B2 PdMn (Pm-3m), +1.2% biaxial strain in the (001) plane / PBEsol (remark: not the ground state) / average DOS within approximately ±0.2 eV of the Fermi level 0.524 states/eV per atom / average Fermi velocity 5.199 10⁵ m/s / spin polarisation of the electronic states near the Fermi level -51.77 % / highest spin moment of any atom 3.877 μ_B / E_MCA (positive: easy axis, negative: easy plane) 0.048 meV atom⁻¹ / Ku 0.531 MJ/m³; vs measured: unstrained PdMn (CuAuI type, P4/mmm): ordered moment = 4.4 μB (for Mn, 298 K, neutron diffraction)
NiPdFe (Amm2) / rMS-RPBEl / average DOS within approximately ±0.2 eV of the Fermi level 0.673 states/eV per atom / spin polarisation of the electronic states near the Fermi level -58.51 % / highest spin moment of any atom 3.071 μ_B